First-principles data

Mg2Al3GaO8 (No. 8) was studied in WC (remark: doubtful: it includes the strain energy of another functional's geometry), where its E_form equals -2.8 eV atom⁻¹.
Within optB86b-vdW, Ga2Al2As3Sb (No. 5) is found to have an E_form of -0.3 eV atom⁻¹.
Within HSE, MgIr2Ga (P4/mmm) is found to have an E_form of -0.6 eV atom⁻¹.
Within PET-MAD-S 1.6 (machine-learned potential), In7As2Sb5 (No. 160) is found to have a C44 of 19.50 GPa, a Poisson's ratio (Hill) of 0.294, a theoretical Vickers hardness (H_v, empirical model) of 3.347 GPa, an isotropic aggregate V_P of 3.679 km s⁻¹, a speed of sound (shear waves, polycrystal) of 1.987 km s⁻¹ and a Debye characteristic temperature from elastic data of 205.8 K.